We ran HSE06 on the (110) face of tetragonal C5 Hf1 Nb1 Ti3 (I4mm) (4.4 Å film) and found that its work function is 3.41 eV.